DFT results

At the r2SCAN on HSE06 geometries level, the N_{O}–N_{O} center in baddeleyite (ZrO2) (charge +3, spin 1/2, on the O site with 3 Zr at a mean 2.09 Å and the O site with 3 Zr at a mean 2.09 Å, about C1 symmetry, nucleus: Zr with 5 O at 2.01 to 2.13 Å and 2 N at 2.30 to 2.36 Å, 2.3 Å from the atom with the most spin) (remark: the isotropic part lacks core polarization; in a test radical the isotropic part was over 25% off the all-electron value) shows a b(⁹¹Zr) (axial hf coupling, A∥ = a + 2b) of -11.0 MHz.